First-principles data

1. intermetallic Pt3Sn in P63/mmc, #194, (0001) facet, 4.6 Å film: HSE12s density of states within about 0.2 eV of the Fermi energy 0.864 states/eV per atom
2. Al2PAs in R-3m: HSE06 density of states within about 0.2 eV of the Fermi energy 0.240 states/eV per atom
3. ScZr2N3 (scandium zirconium nitride) in P-3m1, #164, (10-10) facet, 11.1 Å film: optB86b-vdW density of states within about 0.2 eV of the Fermi energy 0.391 states/eV per atom
4. GeSiSn2 in Ama2, #40: HSE06 density of states within about 0.2 eV of the Fermi energy 0.040 states/eV per atom
5. RuIr3 in P4/mmm, (110) surface, 7.6 Å film: r2SCAN density of states within about 0.2 eV of the Fermi energy 1.378 states/eV per atom
6. La4Sc, (110) film, about 8 Å thick ({100} on the underlying cubic axes), with Lu for the outermost La: WC density of states within about 0.2 eV of the Fermi energy 2.356 states/eV per atom
7. intermetallic Sc2RhGa3 in P63/mmc, #194, (10-10) facet, 9.1 Å film: HSE06 density of states within about 0.2 eV of the Fermi energy 0.406 states/eV per atom
8. BaAuZn2Si (barium gold zinc silicide) in I4mm, #107, (100) facet, 8.8 Å film: HSE06 density of states within about 0.2 eV of the Fermi energy 0.386 states/eV per atom